amorphous Si3N4 with 4.3 NH2 and 4.3 NH per nm², MoCl5 adsorbed, 1.16 nm² cell by optB88-vdW//r²SCAN+rVV10 (remark: not checked against measurements; includes a surface proton's move; one patch of a glass that a learned potential made; the slab has a lower form) => molecular adsorption energy (negative if bound) -2.47 eV
clean (0001) surface of ruthenium, acetone adsorbed, A = 1.01 nm² per cell by r²SCAN+rVV10 => molecular adsorption energy (negative if bound) -1.29 eV
alpha-cristobalite SiO2(101) with 4.9 surface NH2 sites/nm², MoCl5 adsorbed, A = 1.63 nm² per cell by r²SCAN+rVV10 (remark: not checked against measurements; the slab has a lower form; the surface is metastable, as it has a lower form) => molecular adsorption energy (negative if bound) -1.60 eV
clean (110) surface of molybdenum, triethylaluminium adsorbed on a full inhibitor layer of aniline (bound by aniline → C6H6N* + ½ H2; 2.6 per nm²), A = 1.54 nm² per cell by optB88-vdW//r²SCAN+rVV10 (remark: not checked against measurements) => molecular adsorption energy (negative if bound) -1.14 eV